Calculated properties

We ran MVS on PtMn in P4/mmm (+1.6% uniaxial strain along [001], other dimensions held) and found that its magnetic moment per atom is 0.00 μB/atom.

We ran PET-OMat-S+D3(BJ) (machine-learned potential) on hexagonal KNbSe$_2$ in P6$_3$/mmc, No. 194 and found that its formation energy per atom is -1.05 eV per atom.

We ran HISS on cubic Ti$_4$C$_3$N in Pm$\bar{3}$m, No. 221 and found that its DOS near E$_F$ (about ±0.2 eV) is 0.144 states/eV per atom.

When Mo5Ru3 in Cmmm is calculated with DFT-HSE06, the V/N is 14.7 Å^3/atom.

When rhombohedral AlGaSnI$_6$ in R3, No. 146 is calculated with HSE06+D3(BJ), the V/N is 38.3 Å^3/atom.

We ran DFT (LDA) on KCuCl2 in R-3m (remark: without LO-TO splitting) and found that its top zone-centre optical mode is 444 cm⁻¹.

We ran DFT-HSE06 on tetragonal PbGe$_{13}$ in I$\bar{4}$m2, No. 119 and found that its theoretical band gap E$_g$ is 0.00 eV.

We ran DFT-HSE06 on AlB4N3P2 in R3m (-1% biaxial strain in the (0001) plane) and found that its theoretical smallest direct gap is 2.220 eV.

When tetragonal Ba$_4$SSe$_3$ in P4/mmm, No. 123 (cell parameters taken from Sr$_4$SSe$_3$) is calculated with PET-OMat-S (machine-learned potential) (remark: without LO-TO splitting), the top zone-centre optical mode is 232 cm⁻¹.

When Li5Cl4F in R-3m is calculated with DFT-r2SCAN, the softest optical mode frequency at q = 0 (negative if unstable) is -127.7 cm⁻¹.

When SrGeNb2O8 in C2/m (-2% biaxial strain in the (001) plane) is calculated with SOGGA11-X, the theoretical band gap E$_g$ is 7.80 eV.

When YNiAuZn in R3m is calculated with SevenNet-l3i5 (machine-learned potential), the Hill shear modulus is 29.34 GPa, the VRH Young's modulus is 79.54 GPa, the elastic stiffness c11 is 148.2 GPa, the elastic stiffness c12 is 94.47 GPa, the elastic stiffness c13 is 70.76 GPa and the elastic stiffness c33 is 96.19 GPa.

When monoclinic In$_4$Al$_3$P$_6$Sb in Cm, No. 8 is calculated with PET-OMAD-S (machine-learned potential), the softest optical mode frequency at q = 0 (negative if unstable) is 49.39 cm⁻¹.

When orthorhombic Pt$_3$Ge$_2$ in Cmcm, No. 63 is calculated with WC (remark: doubtful: it includes the strain energy of another functional's geometry), the formation energy per atom is -0.44 eV per atom.

When rhombohedral Ga$_5$P$_3$Sb$_2$ in R3m, No. 160 is calculated with BLYP+D3(BJ)+SOC, the theoretical band gap E$_g$ is 0.00 eV.

We ran optB88-vdW on trigonal CsLiGeF$_6$ in P312, No. 149 and found that its softest optical mode frequency at q = 0 (negative if unstable) is 55.73 cm⁻¹.